First-principles data

Within rev-vdW-DF2//r2SCAN+rVV10, the etch step *Ru + *F → RuF(g) (the Ru is an adatom, and takes F from the terrace) on Ru(0001) with a terrace F density of 1.0 per nm² (1.01 nm² cell) (remark: not checked against measurements; its electronic state is in doubt; the saddle may be that of another motion) is found to have an activation energy of 0.16 eV and a reverse barrier from the adsorbed products of 0.00 eV.

Within rev-vdW-DF2//r2SCAN+rVV10, the reaction C4H9O2* + H2O → C4H10O2 + OH* at a full inhibitor layer of butanal (bound by butanal + H* → C4H9O*; 3.0 per nm²) on hydroxylated monoclinic ZrO2(-111), with 4.5 bridging OH per nm² (1.33 nm² cell) (remark: r2SCAN+rVV10 missed its lab check on layers' densities and losses; a higher saddle may lie on the way) is found to have a reaction barrier from the adsorbed state of 1.24 eV and a TS energy relative to separated reactants of 0.07 eV.

The etch step (*O)2SnF2 + HF(g) → (*O)SnF3···*OH (HF adding across the Sn-O back bond; once the site has reacted with 1 HF; Sn in place of the reacting Si atom; the site also has a dative bond to *OH) on hydroxylated α-cristobalite SiO2(101) (4.9 OH/nm², single silanols) (1.63 nm² cell) was studied in HSE06-D3(BJ)//r2SCAN+rVV10 (remark: r2SCAN+rVV10 missed its lab check on barriers), where its activation energy E_a with respect to the adsorbed reactant state equals 0.30 eV, its barrier height relative to the separated reactants equals -0.22 eV and its E_a (reverse) equals 0.40 eV.

The reaction SiH2Cl2(g) → SiHCl2* + H* (dissociative adsorption; SiHCl2 goes to the C atom and H to the Si atom) at the two atoms of one dimer (bare Si and bare C) on clean Si(001)-2×1 (2.36 nm² cell) was studied in r2SCAN+rVV10 (remark: this method missed its lab check on barriers), where its energy barrier measured from the adsorbed state equals 0.23 eV, its transition state energy with respect to the isolated reactants equals -0.28 eV, its energy barrier of the reverse step equals 2.31 eV and its ΔE‡_overall, largest rise from any state to a subsequent one equals 0.23 eV.

Within r2SCAN+rVV10, the reaction [C11H19O2]* + MoCl5 → Cl* + [C11H19O2]MoCl4 at a full inhibitor layer of 2,2,6,6-tetramethyl-3,5-heptanedione (enol) (bound by Hthd + NH2* → C11H19O2* + NH3; 1.7 per nm²) on amorphous Si3N4 with surface densities of 4.3 NH2 and 4.3 NH per nm² (1.16 nm² cell) (remark: not checked against measurements; a structure isn't fully relaxed; from a constrained structure, not a true saddle; its edge-sharing tetrahedra may be unusually reactive; its electronic state is in doubt; one patch of a glass that a learned potential made; the slab has a lower form) is found to have a reaction barrier from the adsorbed state of 5.21 eV.

Within HSE06-D3(BJ)//r2SCAN+rVV10, the reaction O-H* + HfI4 → O-HfI3* + HI on Cu2O(100) surface bearing 5.6 bridging OH groups per nm², representing the native oxide of copper (1.43 nm² cell) (remark: r2SCAN+rVV10 missed its lab check on barriers; includes a rearrangement of the surface) is found to have a reaction barrier from the adsorbed state of 1.32 eV.

Within optB88-vdW//r2SCAN+rVV10, the reaction HfCl4 → HfCl3* + Cl* on NiAl(110) (clean surface) (0.92 nm² cell) (remark: r2SCAN+rVV10 missed its lab check on barriers) is found to have a reaction barrier from the adsorbed state of 0.45 eV and a TS energy relative to separated reactants of -0.99 eV.

The etch step (*Si)SiF3 + H2O(g) → *SiH + SiF3(OH)(g) (H2O breaking the last Si-Si back bond; once the site has reacted with 2 F2) on fluorine-terminated silicon (111) with one Si-F bond per top-layer atom (1.15 nm² cell) was studied in rev-vdW-DF2//r2SCAN+rVV10 (remark: r2SCAN+rVV10 missed its lab check on barriers; an adsorbed atom starts beneath the surface; other bonds change too), where its activation energy E_a with respect to the adsorbed reactant state equals 0.50 eV, its barrier height relative to the separated reactants equals 0.13 eV and its overall barrier height (greatest energy of any state above any preceding one, desorption steps included) equals 0.56 eV.

The etch step *Hf + *OH + HF(g) → *Hf-F + H2O(g) (HF turning OH into H2O) on aminated monoclinic HfO2(001), with 3.8 bridging NH2 and 3.8 bridging OH per nm² (1.06 nm² cell) was studied in rev-vdW-DF2//r2SCAN+rVV10 (remark: not checked against measurements; the surface is metastable, as it has a lower form), where its energy barrier from the adsorbed state equals 0.09 eV and its TS energy relative to separated reactants equals -0.30 eV.

The reaction AsH3(g) → AsH2* + H* (dissociative adsorption; AsH2 goes to the Si atom and H to the Ge atom) at two bonded surface atoms (bare Si and bare Ge) on Si(110) surface with its remaining dangling bonds terminated by H (1.25 nm² cell) was studied in HSE06-D3(BJ)//r2SCAN+rVV10 with a ωB97M-V cluster correction (remark: r2SCAN+rVV10 missed its lab check on barriers), where its energy barrier measured from the adsorbed state equals 0.84 eV, its transition state energy with respect to the isolated reactants equals -0.03 eV and its energy barrier of the reverse step equals 2.19 eV.

Within rev-vdW-DF2//r2SCAN+rVV10, the reaction NH2* + H2S → SH* + NH3 (surface group's replacement) on GaN(10-10) passivated with NH2 on Ga and H on N, one on each top-layer atom (0.99 nm² cell) (remark: not checked against measurements; a higher saddle may lie on the way; the saddle covers only a later part of the step) is found to have an E_a (relative to the path's starting point) of 1.05 eV, a transition state energy with respect to the isolated reactants of 0.45 eV and a reverse barrier from the adsorbed products of 1.26 eV.

Within optB88-vdW//r2SCAN+rVV10, the reaction [C6H5N]H* + MoOF4 → [C6H5N]MoOF3* + HF at a full inhibitor layer of aniline (bound by aniline → C6H6N* + ½ H2; 2.6 per nm²) on bare molybdenum(110) (1.54 nm² cell) (remark: not checked against measurements; its electronic state is in doubt; the adsorbed precursor is ionized, so this holds only at about one per cell) is found to have a reaction barrier from the adsorbed state of 1.97 eV.

The reaction C3H9Si* + H2 → C3H10Si + H* at a full inhibitor layer of hexamethyldisilazane (bound by SiMe3(NHSiMe3) + H* → SiC3H9* + SiC3H11N; 2.7 per nm²) on amorphous Al2O3 with 7.2 OH per nm² (1.11 nm² cell) was studied in optB88-vdW//r2SCAN+rVV10 (remark: r2SCAN+rVV10 missed its lab check on layers' densities and losses; one patch of a glass that a learned potential made; the slab has a lower form), where its reaction barrier from the adsorbed state equals 2.27 eV, its TS energy relative to separated reactants equals 2.19 eV, its reaction energy from the separated reactants to the adsorbed products equals 1.04 eV, its net reaction energy with reactants and products at infinite separation equals 1.51 eV and its product desorption energy equals 0.47 eV.

Within RPBE//r2SCAN+rVV10, the etch step *AlCl + *Cl → AlCl2(g) (the Al is an adatom, and takes Cl from the terrace) on RuAl(110) with 1.0 Cl per nm² on its terrace (1.00 nm² cell) (remark: not checked against measurements; a higher saddle may lie on the way; its electronic state is in doubt; r2SCAN+rVV10's magnetism here may be an artefact) is found to have an activation energy of 0.59 eV and a reverse barrier from the adsorbed products of 0.47 eV.

Within rev-vdW-DF2//r2SCAN+rVV10, the etch step *NbOCl2 + *Cl → NbOCl3(g) (the Nb is an adatom, and takes Cl from the terrace) on Nb(110) with a terrace Cl density of 3.3 per nm² (1.23 nm² cell) (remark: not checked against measurements; the saddle may be that of another motion) is found to have an activation barrier from the start of the path of 0.59 eV, a reverse barrier from the adsorbed products of 0.18 eV and an overall barrier height with desorption, max(E_j − E_i) for state j after state i of 4.73 eV.

Within RPBE//r2SCAN+rVV10, the reaction MoCp2H2 → MoH(C5H5)2* + H* (MoCp2H2 = bis(cyclopentadienyl)dihydridomolybdenum) on bare tungsten(110) (1.13 nm² cell) (remark: r2SCAN+rVV10 missed its lab check on barriers; the adsorbed molecule has a nearly broken bond) is found to have a reaction barrier from the adsorbed state of 0.35 eV.

Within PBE0-D3(BJ) on r2SCAN+rVV10 geometries, the reaction Si-Si + H2 → Si-H + H-Si of one molecule with one Si-Si bond in a-SiC:H (42 at.% H, Si40C44H60) (at one 2.41 Å bond picked as typical, with the attacked Si bonded to 3 C and 1 Si, and the leaving Si to 3 C and 1 Si at angles of 100°, 104° and 118° to the bond) (remark: barely checked against measurements; the glass is a bond-switching model; other bonds change too; probably about 0.2 eV too low, to judge by coupled cluster on molecules; the highest of 4 saddles; the molecule is no longer intact at the start; the search may have missed a lower form) is found to have an activation energy E_a from the lowest-energy pre-reaction state at the bond of 2.39 eV.

The reaction B-C + NH3 → B-NH2 + H-C of one molecule with one B-C bond in amorphous SiBCN with 8% H (modelled as Si28B24N54C8H10) (at the bond with the lowest transition state found) was studied in r2SCAN+rVV10 (remark: barely checked against measurements; the glass is a bond-switching model; this glass's gap and easiest reactions may be those of defects; probably about 0.2 eV too low, to judge by coupled cluster on molecules), where its activation energy E_a from the lowest-energy pre-reaction state at the bond equals 1.07 eV.

Within HSE06-D3(BJ)//r2SCAN+rVV10, the reaction N-AlMe2* + NH3 + NH3 → N-AlMe(NH2)* + CH4 + NH3 (co-reactant's ligand exchange; following N-H* + AlMe3 → N-AlMe2* + CH4; the grafted Al is bonded to one N and one NH2 of the surface) on AlN(10-10) passivated with NH2 on Al and H on N, one on each top-layer atom (0.93 nm² cell) (remark: r2SCAN+rVV10 missed its lab check on barriers; a higher saddle may lie on the way) is found to have an energy barrier measured from the adsorbed state of 2.16 eV, a transition state energy with respect to the isolated reactants of 1.36 eV and a reverse barrier from the adsorbed products of 2.62 eV.

The reaction Bi (adatom) + As (top layer) → Bi (top layer) + As (adatom) (an adatom's exchange into the top layer) on clean InAs (110) (1.57 nm² cell) was studied in HSE06-D3(BJ)//r2SCAN+rVV10 (remark: not checked against measurements; a lower path may exist), where its activation energy equals 1.16 eV and its energy barrier of the reverse step equals 0.59 eV.

The reaction Al-O + H2O → Al-OH + H-O of one molecule with one Al-O bond in Al2SiO5 in the amorphous state (at the bond with the lowest transition state found) was studied in r2SCAN on r2SCAN+rVV10 geometries (remark: barely checked against measurements; a learned potential made the glass; probably about 0.2 eV too low, to judge by coupled cluster on molecules; the search is unsure in glasses with a metal; a higher saddle may lie on the way), where its activation energy E_a from the lowest-energy pre-reaction state at the bond equals 0.53 eV.

The reaction SiH4(g) + Cl* → SiH3* + HCl(g) (exchange with a surface group; the two bonds swap partners) at a surface Ge atom on Cl-covered Ge(001)-2×1 (2.56 nm² cell) was studied in r2SCAN+rVV10 (remark: not checked against measurements), where its energy barrier measured from the adsorbed state equals 1.46 eV, its transition state energy with respect to the isolated reactants equals 1.35 eV, its reverse barrier from the adsorbed products equals 1.33 eV and its overall kinetic barrier for reaction and desorption (largest cumulative climb between any state and a later one) equals 1.46 eV.

Within rev-vdW-DF2//r2SCAN+rVV10, the reaction [C6H6N]* + MoCl5 → Cl* + [C6H6N]MoCl4 at a full inhibitor layer of aniline (bound by aniline + OH* → C6H6N* + H2O; 3.9 per nm²), less one molecule per cell, on amorphous Ta2O5 film surface with an areal OH density of 4.7/nm² (1.27 nm² cell) (remark: not checked against measurements; an unconfirmed saddle; one patch of a glass that a learned potential made; the adsorbed precursor is ionized, so this holds only at about one per cell; the slab has a lower form) is found to have a reaction barrier from the adsorbed state of 0.72 eV.

The reaction NH3(g) → NH2* + H* (dissociative adsorption; NH2 goes to the Ga atom and H to the N atom) at two bonded surface atoms (bare Ga and bare N) on clean Al0.5Ga0.5N (10-10) (1.27 nm² cell) was studied in HSE06-D3(BJ)//r2SCAN+rVV10 (remark: r2SCAN+rVV10 missed its lab check on barriers; one random arrangement of the alloy; the adsorbed state is at another site), where its energy barrier measured from the adsorbed state equals 1.16 eV.